Computed values

ZrO2:Gd,F (P21/c monoclinic) with 12.5% cation-site Gd and 6.25% anion-site F, zero stress, one Zr28Gd4O60F4 special quasirandom structure (SQS) by r²SCAN+rVV10 (remark: not checked against measurements) -> mean optical permittivity 4.66